Simulation summary

According to r2SCAN, Sc3S4 (space group I4/mmm) has a net magnetic moment of 0.0 μB per atom.

According to r2SCAN, Cu5Pt2 (space group C2/m) has a formation energy of -0.1 eV per atom.

At the the study of adsorption in BEEF-vdW (on RPBE's structures) level, the (10-11) surface plane of Cu3RhCa2 (space group R-3m) shows a spread of the adsorption energy of H over BEEF-vdW's ensemble of 0.06 eV, a spread of the adsorption energy of CO over BEEF-vdW's ensemble of 0.28 eV and a spread of the adsorption energy of H less that of CO over BEEF-vdW's ensemble of 0.27 eV.

According to r²SCAN+U, Cu7PbCa8F32 (space group Cmmm) has a shear modulus of 35 GPa and a Young's modulus of 90 GPa.

At the r²SCAN+U+rVV10 level, TiF4 (titanium(IV) fluoride) (space group I4_1/a) shows a volume of 13 Å³ per atom.

According to r2SCAN, RbW30Mo12Bi4 (space group Fmmm) has a net magnetic moment of 0.0 μB per atom.

At the r²SCAN+rVV10 level, ScSiTe3 (space group R-3) shows a shear modulus of 17.5 GPa and a Young's modulus of 43 GPa.

According to r2SCAN, TaTiAgO5 (space group C2/m) has a density of 5.80 g/cm³, an energy above competing phases of 26 meV/atom and a cohesive energy of 6.33 eV/atom.

At the r²SCAN+rVV10 level, KZr6Te2 (space group I4/mmm) shows a net magnetic moment of 0.0 μB per atom.

At the r²SCAN+rVV10 level, Cu3Ag3Cs2Ge8Si6S24 (space group R3) shows a bulk modulus of 41 GPa.

According to HSE06, AlZn2PN4 (space group Pmn2_1) has a net magnetic moment of 0.0 μB per atom.

At the r2SCAN level, the (110) surface plane of Al3ZnY2 (space group Fmmm) shows a work function of 3.6 eV.

According to r2SCAN, the (001) surface plane of GaZnLuO4 (space group P2/m) has a surface energy of 0.7 J/m².

According to r2SCAN, SiTeO4 (space group P2_1/m) has a net magnetic moment of 0.0 μB per atom.

At the PBEsol level, Ta3Ir (space group Pm-3n) shows a bulk modulus of 263 GPa.

According to r²SCAN+rVV10, ordered CsSbTe0.25SeS0.75 (space group P-1) has a formation energy of -0.8 eV per atom.

At the r²SCAN+U+rVV10 level, Fe15O16 (space group P-1) shows a volume of 10 Å³ per atom.

At the r²SCAN+rVV10 level, Na5TlC12(BH4)2 (space group P21/m) shows a calculated band gap of 0.0 eV.

At the r2SCAN level, W4Cd3Se8Cl6 (space group P312) shows a formation energy of -0.9 eV per atom.

According to r²SCAN+rVV10, the (0001) surface plane of Ir7As5Te3Se8 (space group R3) (remark: may be polar) has a surface energy of 1.4 J/m².

At the PBEsol level, VCrP (space group P-62m) shows a density of 6.39 g/cm³, an energy above competing phases of -51 meV/atom and a states at Fermi level of 0.90 per eV per atom.

According to r²SCAN+rVV10, the (10-10) surface plane of SnZn35Te36 (space group P3m1) has a surface energy of 0.3 J/m².

At the r2SCAN level, Al2LiSbO6 (space group R3) shows a bulk modulus of 186 GPa.

According to r²SCAN, from the Fermi surface, B2 nickel monoaluminide has a mean plasma frequency of 7.35 eV.

According to r2SCAN, the (010) surface plane of Cu11NiGe3Sb (space group P2_1/m) (nonmagnetic calculation) has a work function of 4.8 eV.

At the r2SCAN level, BaSi5PN9 (space group Cm) shows an electronic permittivity by r2SCAN of 4.20.

According to r2SCAN, the (001) surface plane of RhSrGe3 (space group P4/nmm) (remark: on the Sr side of (001), next to Ge and Sr) has a barrier to splitting adsorbed H2 in r2SCAN of 0.35 eV, a barrier to splitting gaseous H2 in r2SCAN of 0.24 eV, an energy of H2's fragments side by side in r2SCAN of -0.13 eV and a transition-state energy for splitting H2 in r2SCAN of 0.24 eV.

According to HSE06, AcVO4 (space group I41/a) has a calculated least direct gap of 4.92 eV and a calculated band gap with spin-orbit coupling of 4.87 eV.

At the r2SCAN level, HfZr2TiSi6Se2 (space group P4mm) shows a bulk modulus of 110 GPa.

At the r2SCAN level, Si25C23 (space group P3m1) shows an electronic permittivity by r2SCAN of 7.08.

According to r2SCAN, Pr2Pt2In (space group P4/mbm) has a density of 10.78 g/cm³, an energy above competing phases of 33 meV/atom and a states at Fermi level of 0.60 per eV per atom.

According to rev-vdW-DF2, MgSbTe2I (space group R-3m) has a net magnetic moment of 0.0 μB per atom.